Simulation summary

- BN (boron nitride) (Fmm2): LDA lowest zone-center optical phonon frequency (negative if imaginary) 755.0 cm-1
- ordered InP0.4As0.6 (Imm2), biaxially strained by +2% in the (010) plane, cell otherwise fixed: PET-MAD-S 1.6 (machine-learned potential) lowest zone-center optical phonon frequency (negative if imaginary) 47.24 cm-1
- palladium rhenium sulfide (PdReS4) (P2/m): LDA lowest zone-center optical phonon frequency (negative if imaginary) 103.2 cm-1
- trigonal tellurium (P3121), -4.5% strain applied along the [1-100] axis: PBEsol+D4 lowest zone-center optical phonon frequency (negative if imaginary) 73.99 cm-1
- KTl2AsO4 (I-42m): PBEsol lowest zone-center optical phonon frequency (negative if imaginary) 50.90 cm-1
- Sr4SbNbO8 (C2/m): SevenNet-l3i5 (machine-learned potential) lowest zone-center optical phonon frequency (negative if imaginary) -124.1 cm-1
- Na-Pt compound NaPt2 (Fd-3m), in the NaAg2 lattice: vdW-DF-cx lowest zone-center optical phonon frequency (negative if imaginary) 66.19 cm-1
- Sc2H3P3O9 (P63/m): PBE lowest zone-center optical phonon frequency (negative if imaginary) 79.09 cm-1
- Ba2Sn2O5S (Pmmm): MACE-MPA-0 (machine-learned potential) lowest zone-center optical phonon frequency (negative if imaginary) -161.9 cm-1
- copper silver chloride (CuAgCl2) (P-4m2): GFN1-xTB (tight binding) (remark: doubtful: it relaxed to a cell whose proportions differ from the given one's by over 8%) lowest zone-center optical phonon frequency (negative if imaginary) 59.02 cm-1
- rhombohedral Bi2Se3 (R-3m), +1.6% biaxial strain in the (0001) plane: PBE+D3(BJ) lowest zone-center optical phonon frequency (negative if imaginary) 43.52 cm-1
- Co-Al compound CoAl2 (P-3m1), at p = 4 GPa: PBEsol lowest zone-center optical phonon frequency (negative if imaginary) 181.1 cm-1